Computed values

MEAM (force field) predicts that nickel trialuminide (C2/m, no. 12) (+1% uniaxial strain along [100]) has a lowest zone-centre optic mode frequency (negative when imaginary) of 158.3 1/cm.

MACE-MPA-0 (machine-learned potential) gives Ga4Si (I4/m, no. 87) (remark: doubtful: it relaxed to a cell whose proportions differ from the given one's by over 8%) a lowest zone-centre optic mode frequency (negative when imaginary) of 53.75 1/cm.

PET-MAD-S 1.6 (machine-learned potential) gives BaScSe2F (P4/mmm, no. 123) a lowest zone-centre optic mode frequency (negative when imaginary) of 66.41 1/cm, an average lattice thermal conductivity at 300 K of 4.915 W/(m K), a basal-plane (⊥ c) lattice thermal conductivity at T = 300 K of 4.038 W/(m K), a κph ∥ c at 300 K of 6.669 W/(m K) and an orientation-averaged phonon thermal conductivity at 300 K for isotopically pure material of 4.971 W/(m K).

DFT-r2SCAN predicts that Ga5SbAs4 (I-4m2, no. 119) (remark: doubtful) has a lowest zone-centre optic mode frequency (negative when imaginary) of 53.80 1/cm.